Sn₃Ge₄SeTe₆ (Cm, #8), biaxial ε_∥ = -2%, (001) plane | PBEsol | energy relative to the unstrained cell: 3.372 meV/atom | mean in-plane stress, positive in tension: -0.974 GPa
In₃Cu₅O₄ (Cm, #8), under an applied pressure of 1.5 GPa | r2SCAN | lattice constant a: 5.888 Å | lattice constant b: 6.156 Å | lattice constant c: 10.27 Å | density: 6.477 g/cm³ | mean distance to the nearest neighbour: 1.917 Å | shortest distance from Cu to its first shell of neighbours: 1.784 Å
LiBiHf₂O₆ (C2/m, #12), biaxial ε_∥ = -0.8%, (001) plane | PBE | longest distance from Hf to its first shell of neighbours: 2.093 Å | strain normal to the (001) plane: 0.737 %
PbZrO₃ (lead zirconium oxide) (I4/m, #87) | r2SCAN | density: 6.652 g/cm³ | mean distance to the nearest neighbour: 2.028 Å | lattice constant a: 13.18 Å | lattice constant c: 3.981 Å | mean distance from the Zr site to its 4 nearest neighbours: 2.017 Å [experimental value: PbZrO3 (Pbam): density = 8.3 g/cm³]